First-principles data

O2S2SnTi (No. 65) by PBEsol (remark: doubtful) → hole mass (harmonic mean over directions) 0.883 m_e